DFT results

Crystal & Symmetry & System & Functional & Remark & Result \\
\hline
In4GaPAs4 & Cm, #8 & - & r2SCAN & - & calculated max. energy gap near E_F 0.351 eV; calculated ε(lowest unoccupied) − ε(highest occupied) 0.351 eV \\
Al7P2As5 & Imm2, #44 & neutral P vacancy, 28-site supercell, all Δμ = 0 relative to the elemental phases & r2SCAN+D4 & - & E_f 4.6 eV \\
TiNi2Al5 & P2/m, #10 & Ga dopant on an Al site (site 3 of 4), site fraction 1/20 & BEEF-vdW & doubtful: it includes the strain energy of another functional's geometry & ΔE_sub 0.2 eV \\
Sc6Sn2O & P-3m1, #164 & (0001) surface plane, 5.1-Å-thick slab & HSE06 & - & calculated bandgap 0.0 eV \\
In2AlGaSe3Te & Pm, #6 & - & r2SCAN+D3(BJ) & - & cell volume per atom 29 A^3/atom \\
Mg4Pt2PdAg & R-3m & - & HSE06 & - & average DOS within approximately ±0.4 eV of the Fermi level 0.285 states/eV per atom \\
Sr2Ca2In2N & I41/amd & (110) surface, 9.1 Å film & PBEsol & - & E_vac − E_F 2.6 eV \\
InAl4As4Sb & R3m, #160 & (11-20) surface plane, 8.3-Å-thick slab & HISS & - & E_vac − E_CBM 3.9 eV \\
Y2IrNi & P21/m, #11 & - & r2SCAN & - & length of lattice vector a 5.616 Å; lattice parameter b 4.068 Å; lattice parameter c 7.774 Å; density 8.545 g/cc; ⟨d_NN⟩ 2.717 Å; conventional unit-cell parameter β 110.3 ° \\
AuSn5P4 & I4/mmm, #139 & (1 0 0) surface plane, 3.9-Å-thick slab & LDA & doubtful: it includes the strain energy of another functional's geometry & specific surface energy 0.7 J/m² \\
CoTeMoO6 & P21212, #18 & two-dimensional structure, 2L & LDA+U & not the ground state & maximum site-projected spin moment 2.630 μB \\
Zr2TiSe3Te3 & P3m1 & As substituting for Se (site 3 of 3), 1 in 12 & PET-OMAD-S (machine-learned potential) & doubtful: it includes the strain energy of another functional's geometry & ΔE_sub 1.7 eV \\
Ti3Sn & Cmcm, #63 & - & r2SCAN & - & formation energy from the elements -0.3 eV atom⁻¹ \\
Ni3AsS & Pmc21, #26 & (1 1 0) surface plane, 9.5-Å-thick slab & HSE06 & - & E_vac − E_F 5.0 eV \\
MgCdHg3Te5 & Imm2, #44 & (0 1 0) surface plane, 6.9-Å-thick slab & PBEsol & - & calculated bandgap 0.9 eV \\
Al4TiO8 & C2/m, #12 & - & HISS & - & calculated max. energy gap near E_F 5.122 eV; calculated ε(lowest unoccupied) − ε(highest occupied) 5.122 eV \\
hexagonal La2O3 & - & Br dopant on an O site (4-fold site), site fraction 1/27 & HSE06 & doubtful & net spin magnetisation per cell 1 μB \\
In2HfO5 & Cmcm & (001) surface, 5.4 Å film & r2SCAN+D3(BJ) & - & ionisation energy 5.6 eV \\
Ru8Si3Ge9 & P1 & - & r2SCAN & - & cell volume per atom 15 A^3/atom \\
Li5CuO4 & C2/m, #12 & - & evGW@r2SCAN & - & calculated bandgap 4.6 eV \\
Ti3CrN4 & R-3m, #166 & (11-20) surface plane, 7.4-Å-thick slab & v2-sregTM & - & average DOS within approximately ±0.2 eV of the Fermi level 0.438 states/eV per atom; spin polarisation in the vicinity of the Fermi level -5.91 %; maximum site-projected spin moment 2.243 μB \\
HfIrSn & Pnma, #62 & - & SCAN & doubtful: it includes the strain energy of another functional's geometry & formation energy from the elements -0.6 eV atom⁻¹ \\
LaIr2Al2 & P4/nmm, #129 & - & PET-OMat-S (machine-learned potential) & without LO-TO splitting & highest optical phonon frequency at Γ 365 cm^-1 \\
Mg2Si & P-62m & neutral Si vacancy (site 1 of 2), 54-atom cell & MS2 & - & average DOS within approximately ±0.4 eV of the Fermi level 0.201 states/eV per atom \\
BaV2F12 & P1, #1 & - & SG4 & doubtful & hole effective mass m_h* harmonically averaged over directions 7.716 m_e \\
TiRhPtAu & I-4m2, #119 & (1 0 0) surface plane, 11.9-Å-thick slab & r2SCAN & - & E_vac − E_F 4.6 eV \\
SrCu7O12 & Im-3 & Ni substituting for Cu (4-fold site), 1 in 14 & HSE06 & doubtful: it includes the strain energy of another functional's geometry & ΔE_sub -1.5 eV \\
Hg2Zn4SeTe5 & P3m1, #156 & neutral O interstitial defect, 36-site supercell, all Δμ = 0 relative to the elemental phases & r2SCAN & - & E_f -0.4 eV \\
NiCu5 & Amm2, #38 & neutral Cu vacancy (site 1 of 5), 36 atoms per supercell & HSE06 & - & average DOS within approximately ±0.4 eV of the Fermi level 0.294 states/eV per atom \\
MgRh2Zn & P4/mmm, #123 & - & optPBE-vdW & - & average DOS within approximately ±0.4 eV of the Fermi level 0.818 states/eV per atom \\
Hf5SSe9 & Cm & - & HSE06+D3(BJ) & - & calculated lowest direct band-gap energy E_dir 1.365 eV \\
MnSnSe4 & C2/m & - & r2SCAN+rVV10 & - & length of lattice vector a 13.34 Å; lattice parameter b 3.723 Å; lattice parameter c 6.446 Å; density 5.701 g/cc; ⟨d_NN⟩ 2.547 Å; conventional unit-cell parameter β 117.0 ° \\